Simulation summary

formula & symmetry & method & compression modulus [GPa] \\
\hline
LaCaNi4In2 & P-6m2 & PBEsol & 63 \\
BeAu$_2$SiSe$_4$ & I$\bar{4}$2m, #121 & PET-OMAD-S (machine-learned potential) & 71 \\
Mg$_2$Co$_3$As & R$\bar{3}$m, #166 & SevenNet-0 (machine-learned potential) & 121 \\
SrZn$_3$Ga & I4mm, #107 & PET-OMat-S (machine-learned potential) & 46 \\
ordered Si$_{0.5}$Ge$_{0.5}$ & P$\bar{3}$m1, #164 & PBEsol & 81 \\
Cs$_2$MgI$_3$Cl & Immm, #71 & PET-OMAD-S (machine-learned potential) & 15 \\
ZrCo$_3$B & Pm$\bar{3}$m, #221 & HSE12s & 247 \\
Zr$_8$Co$_2$NiPd & P422, #89 & PET-OMat-S (machine-learned potential) & 111 \\
Rh$_2$Cu$_3$ & I4/mmm, #139 & PBEsol & 207 \\
TiNbSi$_2$ & Immm, #71 & PBEsol & 159 \\
SnZnSe$_2$ & R3m, #160 & rVV10 & 28 \\
Mn$_3$PtN & P$\bar{4}$m2, #115 & r²SCAN & 136 \\